Computed values

Compound  Case  Functional  Remark  Result
reaction Ru(tmm)(CO)3* → Ru(CH2C(CH)CH2)(CO)3* + H* on Al-terminated RuAl(100) precovered with 14.9 Al per nm²  1.61 nm² cell, tmm: trimethylenemethane  harmonic transition-state theory on rev-vdW-DF2  this method missed its lab check on clean surfaces' barriers; the surface itself rearranges; an adsorbed state may be short-lived; the layer is metastable; a lower path, on which other bonds change too, may exist; may be too fast, as any rise to the separated fragments isn't counted  log10(k$_{1}$/s⁻¹), forward step, T = 200 °C -6.1; log10(k$_{1}$/s⁻¹), forward step, T = 300 °C -2.1; log10(k$_{1}$/s⁻¹), forward step, T = 400 °C 0.6
the reaction Mo(PhMe)2* → Mo(cyclo[C(CH2)CHCHCHCHCH])(PhMe)* + H* on Mo(110) precovered with 9.1 CO per nm²  1.75 nm² cell  harmonic transition-state theory on RPBE//rev-vdW-DF2  may be too fast, as any rise to the separated fragments isn't counted; the reactant is unbound in this method, so this means little  log10(k$_{1}$/s⁻¹), forward step, T = 200 °C 10.6; log10(k$_{1}$/s⁻¹), forward step, T = 300 °C 11.0; log10(k$_{1}$/s⁻¹), forward step, T = 400 °C 11.4
reaction N2H4* → 2 NH2* on Rh(111) precovered with 2.5 Me-amd per nm²  1.57 nm² cell, Me-amd: N,N'-dimethylacetamidinate  harmonic transition-state theory on rev-vdW-DF2  this method missed its lab check on clean surfaces' barriers  log10(k$_{1}$/s⁻¹), forward step, T = 200 °C 7.7; log10(k$_{1}$/s⁻¹), forward step, T = 300 °C 8.5; log10(k$_{1}$/s⁻¹), forward step, T = 400 °C 9.2; log10 of the reverse reaction rate per site in s⁻¹ at unit coverages and 300 °C -3.4
the reaction Ir(acac)(CO)2* → Ir(CO)2* + acac* on Ir(211) precovered with 6.6 CH3 per nm²  1.82 nm² cell, acac: acetylacetonate  harmonic transition-state theory on RPBE//rev-vdW-DF2  may be too fast, as any rise to the separated fragments isn't counted; the reactant is unbound in this method, so this means little  log10(k$_{1}$/s⁻¹), forward step, T = 200 °C 13.0; log10(k$_{1}$/s⁻¹), forward step, T = 300 °C 13.1; log10(k$_{1}$/s⁻¹), forward step, T = 400 °C 13.1
AlHF$_{2}$(ads) → AlF$_{2}$(ads) + H(ads) on Al-terminated Ni$_{2}$Al$_{3}$(10$\bar{1}$1)  -  harmonic transition-state theory on r²SCAN+rVV10//rev-vdW-DF2  the same calculation in rev-vdW-DF2 missed its lab check on barriers  log10(k$_{1}$/s⁻¹), forward step, T = 200 °C 7.3; log10(k$_{1}$/s⁻¹), forward step, T = 300 °C 8.3; log10(k$_{1}$/s⁻¹), forward step, T = 400 °C 9.1; log10 of the reverse reaction rate per site in s⁻¹ at unit coverages and 300 °C 10.5; log10 of the reactive sticking coefficient at 300 °C 0.0
the reaction Ru(CH2CHCHCH2)(PhEt)* → Ru(CH2CHCCH2)(PhEt)* + H* on Ru(10-15) precovered with 5.9 NH per nm²  1.69 nm² cell, PhEt: ethylbenzene  harmonic transition-state theory on optB88-vdW//rev-vdW-DF2  the same calculation in rev-vdW-DF2 missed its lab check on clean surfaces' barriers; the layer rearranges into a higher form than its reference, and a lower one may exist; the search may have missed a lower arrangement of the layer; may be too fast, as any rise to the separated fragments isn't counted  log10(k$_{1}$/s⁻¹), forward step, T = 200 °C -3.4; log10(k$_{1}$/s⁻¹), forward step, T = 300 °C -0.4; log10(k$_{1}$/s⁻¹), forward step, T = 400 °C 1.7; common logarithm of the reaction probability per surface collision from the gas phase at 300 °C, layer blocking not included 0.0
the reaction Al(N(CH3)2)(C2H5)2* → Al(N(CH3)2)(C2H5)* + C2H5* on Al-terminated D023-ZrAl3(110)  -  harmonic transition-state theory on RPBE//rev-vdW-DF2  -  log10(k$_{1}$/s⁻¹), forward step, T = 200 °C 12.8; log10(k$_{1}$/s⁻¹), forward step, T = 300 °C 13.0; log10(k$_{1}$/s⁻¹), forward step, T = 400 °C 13.1; log10 of the reverse reaction rate per site in s⁻¹ at unit coverages and 300 °C 7.9; log10 of the reactive sticking coefficient at 300 °C -1.8
reaction Ni(iPr-amd)* → Ni* + iPr-amd* on Al-terminated NiAl(100)  iPr-amd: N,N'-diisopropylacetamidinate  harmonic transition-state theory on optB88-vdW//rev-vdW-DF2  the same calculation in rev-vdW-DF2 missed its lab check on barriers; no saddle was found on the path  log10(k$_{1}$/s⁻¹), forward step, T = 200 °C 6.1; log10(k$_{1}$/s⁻¹), forward step, T = 300 °C 7.5; log10(k$_{1}$/s⁻¹), forward step, T = 400 °C 8.5; log10 of the reverse reaction rate per site in s⁻¹ at unit coverages and 300 °C 3.7